When LaY2In3O9 (P6_3) is calculated with HSE06 hybrid DFT, the computed minimum direct band gap is 3.86 eV, the mass per unit volume is 6.17 g/cm^3 and the energy relative to competing phases is 1 meV per atom.

When Ba3Ca2Bi3 (P6_3/mcm) is calculated with r2SCAN+rVV10, the compression modulus is 30 GPa.

We ran r2SCAN meta-GGA on Ca7HgO8 (Fm-3m) and found that its ΔH_f is -2.86 eV atom⁻¹.

When phosphorus substituting for sulfur in Hf3Zr3Ta2O6N2S8 (P1) is calculated with r2SCAN, against HSE06's band edges, the donor CTL below the CB minimum is 1.72 eV, the acceptor energy level E_A measured from the top of the valence band is 1.38 eV, the min(E_T − E_V, E_C − E_T) for the deepest defect level is 1.38 eV, the peak position of the acceptor luminescence band is 1.49 eV and the defect capture barrier E_b (classical) is 1.07 eV.

We ran r2SCAN meta-GGA on BeZrN2 (P3m1) and found that its mass per unit volume is 5.00 g/cm^3, its energy relative to competing phases is 192 meV per atom and its cohesive energy is 6.14 eV atom⁻¹.

When the (001) surface of YZr2N3 (I4/mmm) is calculated with r2SCAN meta-GGA, the specific surface energy is 1.35 J m-2.

When Sr12PbBi5PtSc5O36 (P1) is calculated with r2SCANh, the computed band-gap energy (incl. SOC) is 1.72 eV, the mass per unit volume is 6.70 g/cm^3 and the energy relative to competing phases is 0 meV per atom.

When scandium orthotantalate (ScTaO4) (P2_1/c) is calculated with HSE06 hybrid DFT, the computed bandgap energy is 4.75 eV.

We ran r2SCAN+rVV10 on the (011) surface of Tl3NbS4 (Pnma) and found that its specific surface energy is 0.25 J m-2.

We ran r2SCAN meta-GGA on K2Au3Te3 (R32) and found that its modulus of elasticity in shear is 11 GPa and its Young's modulus E is 29 GPa.

We ran r2SCAN meta-GGA on PtCu8 (P-3m1) and found that its modulus of elasticity in shear is 64 GPa and its Young's modulus E is 172 GPa.

When thallous tungstate (Tl2WO4) (P-1) is calculated with r2SCAN+rVV10, the computed bandgap energy is 3.27 eV.